Calculated properties

When tetragonal NaTlCl4 in I4_1/a, tetragonal is calculated with HSE06, the theoretical least direct gap is 3.34 eV, the theoretical band gap with spin-orbit coupling is 3.33 eV and the theoretical least direct gap with spin-orbit coupling is 3.33 eV.